DFT results

DFT (r2SCAN) run on a-InGaZnO4 (cooling rate 270 K/ps), Zn atom (neighbours O at 1.94, 2.07 and 2.08 Å; nearest metal In at 2.82 Å; 1.66 Å from the defect) with the most spin in its sphere at an O vacancy with one H 3.0 Å away (charge 0; as H on metal; the missing O was bonded to 1 In, 1 Ga and 1 Zn; the metals nearest to the vacant site are Zn at 1.7 Å, In at 2.1 Å, Ga at 2.5 Å, Zn at 3.2 Å and Zn at 3.5 Å) (remark: a learned potential made the glass; this form is never the stable one in HSE06) finished: s-projected atomic spin population (PAW sphere) = 0.088 electrons, p contribution to the atom's net spin in its projector augmented-wave (PAW) sphere = 0.060 electrons, spin-up minus spin-down d occupation in the atom's PAW sphere = 0.000 electrons